aqueous [B(C6H5O7)(OH)]⁻, tetrahedral, singlet, ligand bound by 1 alcohol O and 2 carboxyl O, protonated at carboxyl O; ligand, in any protonation state: citrate
functional: ωB97M-V/SMD//B3LYP-D4 with 12 explicit outer waters
summed IAO partial charge of the outer waters: -0.19 e